First-principles data

When CdAlSbSe (R3m) is calculated with GGA-PBEsol, the θD from the mean sound velocity is 231.7 K. When thallium lead iodide (TlPbI3) (No. 148) is calculated with GGA-PBEsol, the θD from the mean sound velocity is 62.20 K.